| compound | space group | system | functional | remark | result |
|---|---|---|---|---|---|
| intermetallic W2IrCo | P4/mmm | Ni atom occupying a Co lattice site (NiCo), 1 out of 8 | r2SCAN | - | lattice constant a 3.807 Å; lattice constant c 3.850 Å; mean distance from the doped site to its 12 nearest neighbours 2.709 Å; change in volume per atom 0.069 % |
| BaLaGeSn | Amm2 | - | HSE06 | - | calculated band gap 0.00 eV |
| yttrium nickel boride (Y2Ni6B) | - | (111) slab, ca. 9 Å thick, in the ordered crystal's own setting | LDA | - | density of states within about 0.2 eV of the Fermi level 0.542 states/eV per atom |
| NaPb2O6I | P21/c | F substituting for O (site 3 of 3), 1 in 24 | SevenNet-0 (machine-learned potential) | - | substitution energy -1.37 eV |
| intermetallic Mg5Sc3 | I4/mmm | - | PBEsol | - | lowest optical phonon at the zone centre (negative if imaginary) 125.0 cm⁻¹ |
| intermetallic Zr6PdIn | I4/mmm | (100) slab, film 11.0 angstroms in thickness | r2SCAN | - | surface energy 1.60 J/m2 |
| ordered PtSe0.5S0.5 | P4_2 | - | SCAN | doubtful: it includes the strain energy of another functional's geometry | energy of mixing from PtS and PtSe in the P42/m structure 31.95 meV/atom |
| intermetallic Ru2CoNi2Al3 | R3m | neutral Ru on the Al site (RuAl) (site 2 of 3), 32-atom host supercell | r2SCAN | - | density of states within about 0.4 eV of the Fermi level 0.576 states/eV per atom; spin polarisation near the Fermi level -33.56 %; net spin moment of the cell 15.62 μB; largest spin moment on one atom 2.171 μB |
| copper bismuth selenide (Cu3BiSe4) | Pmm2 | - | r2SCAN | - | density of states within about 0.4 eV of the Fermi level 0.600 states/eV per atom |
| intermetallic Zr2TiZn3 | P4/mmm | (101) slab, film 12.2 angstroms in thickness | WC | - | calculated band gap 0.00 eV |
| MgLa2GeO6 | R-3 | Hf atom occupying a Mg lattice site (HfMg), 1 out of 4 | SOGGA | - | substitution energy 2.59 eV |
| Ag4Cu | P4/nmm | (110) surface, 8.1 Å film | r2SCAN | - | mean distance to the nearest neighbour 2.712 Å; distance between the film's outermost nuclei 6.199 Å; shortest distance between two atoms 2.560 Å |